DFT results

ωB97M-V/SMD//B3LYP-D4 with no outer waters gives [CrCl5(H2O)]²⁻ dissolved in water (six-coordinate octahedral, total spin 3/2) a lowest Cr–Cl bond order (Wiberg) of 0.46, a WBI_max(Cr–Cl) of 0.56 and a chromium–water Wiberg bond order (WBO) of 0.24.

ωB97M-V/SMD//B3LYP-D4 with no outer waters predicts that [CrCl4(OH)(H2O)]²⁻ dissolved in water (six-coordinate octahedral, total spin 3/2) has a lowest Cr–Cl bond order (Wiberg) of 0.38, a WBI_max(Cr–Cl) of 0.53, a WBI of the Cr–O(hydroxide) bond of 0.58 and a chromium–water Wiberg bond order (WBO) of 0.23.